Computed values

Nb<sub>3</sub>TaP<sub>4</sub> in #6, uniaxial strain ∥ [001]: +1%, transverse dimensions constant by DFT (PBE) -> mean nearest-neighbor separation 2.456 angstrom, shortest Ta–neighbor distance in the first coordination shell 2.406 angstrom, distance from Ta to its farthest first-shell neighbor 2.654 angstrom